| Crystal | System | Functional | Remark | Result |
|---|---|---|---|---|
| oxidation of the Si-Si bond in the silicon cluster model Si(SiH3)(OH)2-SiH3 by H2O2 in aqueous solution | 4 further explicit waters, etchant at 1 mol/L, an alternative to the lowest path found, multistep oxidation | PBE0-D3(BJ)/SMD//B3LYP-D4 | this method missed its lab check | Gibbs free energy barrier at 25 °C (largest rise from the reactants or any preceding minimum) 85.2 kJ/mol |
| aqueous cleavage of the Si-O bond of Si(OH)3-OC2H5 (a cluster model of deposited SiO2) by water (helped by H3PO4) | 3 further explicit waters, etchant at 1 mol/L, an alternative to the lowest path found, associative path | LC-ωPBE-D3(BJ)/SMD//B3LYP-D4 | this method missed its lab check | Gibbs free energy barrier at 25 °C (largest rise from the reactants or any preceding minimum) 69.6 kJ/mol |
| aqueous cleavage of the B-O bond of B(OH)F-OSi(OH)3 (a cluster model of borosilicate glass) by HF with HCl | 3 further explicit waters, etchant at 1 mol/L, its parts already together, associative path | LC-ωPBE-D3(BJ)/SMD//B3LYP-D4 | this method missed its lab check; rough, as its top isn't a saddle | maximum Gibbs energy rise from the reactants or any on- or off-path minimum to a later transition state at 25 °C 40.3 kJ/mol; log10 of the per-bond transition state theory rate in s⁻¹ at 25 °C with 1 M preformed etchant complex 5.7 |
| the aqueous cleavage of the Si-Si bond of SiH2F-SiH3 (a cluster model of silicon) by HF2⁻ with NH4⁺ | 3 further explicit waters, etchant at 1 mol/L, its parts already together, associative path | LC-ωPBE-D3(BJ)/SMD//B3LYP-D4 | this method missed its lab check | Gibbs free energy barrier at 25 °C (largest rise from the reactants or any preceding minimum) 89.2 kJ/mol; log10 of the per-bond transition state theory rate in s⁻¹ at 25 °C with 1 M preformed etchant complex -2.8 |
| the aqueous cleavage of the Hf-O bond of Hf(OH)3-OHf(OH)3 (a cluster model of HfO2) by HF with H3O⁺ | 3 further explicit waters, etchant at 1 mol/L, its parts already together, an alternative to the lowest path found, a path on which the metal first binds the new group | PBE0-D3(BJ)/SMD//B3LYP-D4 | this method missed its lab check; the metal has fewer neighbors than in many solids, so may react far more easily than its film; the metal may hold too few waters; ωB97M-V's barriers on metals are below measured ones; forms with a further bridge, which can be much lower, were left out | Gibbs free energy barrier at 25 °C (largest rise from the reactants or any preceding minimum) 55.9 kJ/mol |
| rupture of the Si-N bond of Si(NH2)(OH)2-NH2 (cluster model of silicon nitride) in aqueous solution by the anion HO2⁻ with its O-O bond kept | 3 further explicit waters, etchant at 1 mol/L, a second alternative to the lowest path found, associative path | ωB97M-V/C-PCM//B3LYP-D4 | this method missed its lab check; ωB97M-V's Si-N barriers are far below those from measured etch rates | Gibbs free energy barrier at 25 °C (largest rise from the reactants or any preceding minimum) 60.8 kJ/mol |
| aqueous oxidation of the Si-Si bond of SiF-Si at a corner of a ten-atom cage cut from silicon and capped with H, as on a (111) face (a cluster model of silicon) by peracetic acid with HF | 3 further explicit waters, etchant at 1 mol/L, its parts already together, multistep oxidation | ωB97M-V/C-PCM//B3LYP-D4 | this method missed its lab check | Gibbs free energy barrier at 25 °C (largest rise from the reactants or any preceding minimum) 93.8 kJ/mol; log10 of the per-bond transition state theory rate in s⁻¹ at 25 °C with 1 M preformed etchant complex -3.6 |
| F⁻ attack on a GaCl2(H2O)-OGa(OH)2(H2O) cluster representing Ga2O3 with Ga–O bond rupture in aqueous medium | 3 further explicit waters, etchant at 1 mol/L, a path on which the metal first binds the new group | ωB97M-V/C-PCM//B3LYP-D4 | this method missed its lab check; the metal has fewer neighbors than in many solids, so may react far more easily than its film; the metal may hold too few waters; ωB97M-V's barriers on metals are below measured ones; forms with a further bridge, which can be much lower, were left out | Gibbs free energy barrier at 25 °C (largest rise from the reactants or any preceding minimum) 22.9 kJ/mol; decadic logarithm of the Eyring–Polanyi rate per bond in s⁻¹ at 25 °C with etchant at 1 mol dm⁻³ 8.8 |